Calculated properties

r2SCAN+rVV10 gives perovskite SrTiO3 with 1 Sc for Ti and 1 F for O in 8 formula units (lowest arrangement found, stress-free, space group Cm) (remark: not checked against measurements) an average Sr bond length of 2.728 Å, a shortest Sr–ligand distance of 2.495 Å, an effective coordination number (ECN) of strontium of 10.9, a maximum atomic displacement of Sr relative to its ideal position of 0.14 Å, an average Ti bond length of 1.948 Å and a shortest Ti–ligand distance of 1.791 Å.
DD-RSH-CAM predicts that an interstitial aluminum atom in tetragonal perovskite PTO (remark: a lower state may be missing; this method missed its lab check) has an ε(+3/+2) − Ev of 2.55 eV and an Ec − ε(+3/+2) of 1.33 eV.
r2SCAN-D4/SMD//B3LYP-D4 gives the aqueous cleavage of the Ti-O bond of Ti(OH)3-OTi(OH)3 (a cluster model of TiO2) by NH2OH (by its O) (3 further explicit waters, etchant at 1 mol/L, direct path with no adduct) (remark: this method missed its lab check; the change with temperature is unreliable; rough, as its top isn't a saddle; a lower path may exist; the metal has fewer neighbors than in many solids, so may react far more easily than its film; the metal may hold too few waters; ωB97M-V's barriers on metals are below measured ones; forms with a further bridge, which can be much lower, were left out) a log10 of the Eyring rate constant per bond (s⁻¹) at 80 °C and 1 M etchant of 6.9.
HSE06 on r2SCAN geometries gives an O atom (bonded to 4 Zn; 3.89 Å from the defect) at interstitial H (charge +1; as a hydroxyl; nearest metals Zn at 2.4 Å, Zn at 2.4 Å, Zn at 2.5 Å, Zn at 2.9 Å and Zn at 2.9 Å) in amorphous In-Zn oxide (In:Zn = 1:3) (remark: such values missed their lab check; a learned potential made the glass; the sign means little, as η is near 1) a ¹⁷O C_Q of -1.91 MHz.
DFT (LDA) predicts that layered hexagonal (held flat) GaN with Be on 8.33% of the cation sites and O on 8.33% of the anion sites (stress-free, one quasi-random Ga44Be4N44O4 cell) (remark: not checked against measurements) has an energy referenced to the wurtzite polymorph of 433.6 meV per formula unit.
optB88-vdW//rev-vdW-DF2 gives an adlayer of CoCp on Co/Si-terminated CoSi(100) (1.56 nm² cell) (remark: not checked against measurements) an average formation energy per adsorbate at a coverage of 0.6 nm⁻², relative to bulk Co and gas-phase CH4 and H2 of 4.28 eV, an average formation energy per adsorbate at a coverage of 1.9 nm⁻², relative to bulk Co and gas-phase CH4 and H2 of 4.29 eV, an average formation energy per adsorbate at a coverage of 2.6 nm⁻², relative to bulk Co and gas-phase CH4 and H2 of 4.30 eV, an average formation energy per adsorbate at a coverage of 3.2 nm⁻², relative to bulk Co and gas-phase CH4 and H2 of 4.68 eV and an average formation energy per adsorbate at a coverage of 3.8 nm⁻², relative to bulk Co and gas-phase CH4 and H2 of 4.95 eV.
CCSD(T)//ωB97X-D3(BJ) predicts that the gas-phase dissociative electron attachment e⁻ + Fe(PF3) → Fe + PF3⁻ (remark: not checked against measurements; a ground state's spin is unsure) has a thermochemical threshold Eth(0 K) of 0.29 eV.
HSEsol gives a complex of an interstitial fluorine atom and fluorine replacing oxygen in IGZO (InGaZnO4) (No. 10) (ordered cations, ground-state configuration in each charge state) (remark: the supercell may bias an open shell's anisotropy; not checked against measurements) a sensitivity of the defect formation energy to biaxial tensile strain in the (001) plane, charge state +1, electron chemical potential at the VBM of -154 meV/% and a dE^f/dε under [100] uniaxial tension, charge state +1, EF = EV of -41 meV/%.
r2SCAN+rVV10 predicts that one He atom in Si3N4 in the amorphous state (single-cell bottleneck in a ring containing 4 silicon and 4 nitrogen atoms, center-to-nearest-atom distance 1.85 Å in the pristine glass, closest approach 2.02 Å between He and N, evaluated at the transition state) (remark: a learned potential made the glass) has a net Bader charge of the helium atom of -0.08 e, a greatest distance moved by any atom of the glass of 0.18 Å and a distortion energy of the glass matrix of 0.28 eV.
PBEsol on rescaled r2SCAN geometries gives H trapped at a vacancy of Pd in Pd2Si (P-62m) (the lowest of the inequivalent Pd sites) (remark: not checked against measurements) a log₁₀ cv for 50% H trapping at 100 °C (cv in vacancies per host atom) of -4.4, a log₁₀ cv for 50% H trapping at 400 °C (cv in vacancies per host atom) of -2.3 and a log₁₀ cv for 50% H trapping at 800 °C (cv in vacancies per host atom) of -1.2.
PBE0-D3(BJ) gives gaseous HfCl (remark: spin-orbit coupling is treated only roughly) a dipole moment of the molecule, μ of 1.56 D, a HOMO level of -5.12 eV, a computed E_LUMO − E_HOMO of 3.03 eV, a zero-point vibrational energy of 2.3 kJ/mol, a standard molar entropy at 298 K of 257 J/(mol K) and a strongest IR band position (harmonic) of 378 cm^-1.
DFT (r2SCAN) predicts that Y2Zn17 (No. 166) has an a_hex of 8.857 Å and a hexagonal lattice constant c of 12.954 Å.
optB88-vdW//r2SCAN+rVV10 predicts that the reaction AlMe2(OiPr) → AlMe(OiPr)* + Me* (AlMe2(OiPr) = isopropoxodimethylaluminium) at a full inhibitor layer of acetylacetone (enol) (bound by Hacac → C5H7O2* + ½ H2; 2.5 per nm²) on bare Ru(0001) (1.57 nm² cell) (remark: not checked against measurements; the inhibitors move aside, over an unknown barrier) has an energy of the transition state with respect to the separated reactants of -0.47 eV, an activation barrier from the adsorbed state of 0.98 eV and a ΔEr for forming the adsorbed products from the non-interacting reactants of -0.99 eV.
HSE06 ΔSCF on r2SCAN+rVV10 geometries predicts that a C atom (in C11H13Hf; bonded to 3 H and Hf) of the adsorbed product of the step O-H* + HfCp2Me2 → O-Hf(C5H5)2Me* + CH4 on α-cristobalite SiO2(101) slab with single (Q3) silanols at a coverage of 4.9 nm⁻² (surface coverage 0.61 nm⁻²) (remark: not checked against measurements; the product may have lower forms) has a core-level C 1s binding-energy shift (relative to C bonded to 3 H and Hf in gaseous HfCp2Me2) of 0.44 eV.
rev-vdW-DF2 gives the reaction Hhfac* → hfac* + H* on Ir(211) (Hhfac: hexafluoroacetylacetone (enol), hfac: hexafluoroacetylacetonate) an O-H bond length in the transition state (breaking bond) of 1.47 Å, a rigid-slab imaginary frequency at the first-order saddle point, given as a positive number of 932 cm^-1, a q_ads(TS), net Bader charge of -0.90 e and a zero-point energy contribution to the forward activation barrier of -0.20 eV.
RPBE//r2SCAN+rVV10 predicts that the etch reaction Mo(s) + 3 Hacac(g) → Mo(acac)3(g) + 1.5 H2(g) of elemental Mo in bulk form (Im-3m) (remark: only r2SCAN+rVV10 has a lab check's verdict) has an overall reaction energy per atom removed of -0.05 eV.